DFT results

- CH$_{3}$C(CH$_{3}$)NCCHN on the Co/Si-terminated (110) surface of CoSi$_{2}$: rev-vdW-DF2 minimum adsorbate–surface N–Co distance 1.91 angstrom, minimum adsorbate–surface C–Si distance 1.89 angstrom, minimum adsorbate–surface C–Co distance 2.12 angstrom, minimum adsorbate–surface N–Si distance 1.78 angstrom, d$_{max}$(C-C) within the adsorbate 1.50 angstrom, longest C-N bond length in the adsorbate 1.39 angstrom